First-principles data

O3-NaScO2 (space group R-3m), under biaxial strain of +1.5% in the (0001) plane | AM05 | computed min. direct gap 4.635 eV